[r2SCAN+rVV10] YBi2O4Cl (P4/mmm): max ν_NQR(²⁰⁹Bi) = 45.01 MHz
[r2SCAN+rVV10] Bi1 F6 H1 (P1̄): max ν_NQR(²⁰⁹Bi) = 95.8 MHz